[a search for surface states (r2SCAN)] ordered In₀.₂₅Ga₀.₇₅N (space group Cm), face: (0 1 0): calculated energy gap at the crystal face = 1.37 eV
[a search for surface states (r2SCAN+rVV10)] Ag₂MgSnTe₄ (space group I-42m), face: (1 0 2): calculated energy gap at the crystal face = 0.40 eV
[a search for surface states (r2SCAN)] InAlP2 (space group P-4m2), face: (1 1 2): calculated energy gap at the crystal face = 1.56 eV
[a search for surface states (r2SCAN)] CaTaO₂N (calcium tantalum oxynitride) (space group Pmc2₁), face: (1 0 0) (remark: may differ on a face or cut of like energy): calculated energy gap at the crystal face = 1.13 eV